First-principles data

## TaReS2Te2 in Imm2, neutral S-on-Re antisite, 24-atom cell, from the pure elements
PET-OMAD-S (machine-learned potential) results
E_f: 2.23 eV